First-principles data

Compound	Symmetry	Case	Theory	Result
orthorhombic Hf3CoGe2	#62	-	PET-OMat-S (machine-learned potential)	mean atomic volume 17.9 A^3/atom
orthorhombic Ag2CuAl4	#44	(010) facet, d_slab = 9.6 Å	hybrid DFT (HSE06)	calculated energy gap 0.00 eV